{"compound": "fluorine-terminated m-HfO2(-111) with a F surface density of 18.3 nm⁻²", "system": "reaction Hf* + F* + C2H6(g) → Hf(C2H5)* + HF(g) at a top Hf atom (originally bonded to 6 F; already out on the surface, 6.3 Å from its lattice site), reconstructed surface, 1.31 nm² cell", "method": "RPBE//r2SCAN+rVV10", "remark": "not checked against measurements; the surface has many rebuilt forms, and lower ones may exist; the surface is metastable, as it has a lower form", "reaction energy of the ligand's uptake [eV]": 2.50}
{"compound": "SnF4 (001)", "system": "reaction Sn(acnac)* + F* + Hacnac(g) → Sn(acnac)2* + HF(g) (acnac = 4-iminopent-2-en-2-olate) at a top Sn atom (originally bonded to 6 F), 1.65 nm² supercell", "method": "ωB97M-V//r2SCAN+rVV10", "remark": "not checked against measurements", "reaction energy of the ligand's uptake [eV]": -0.28}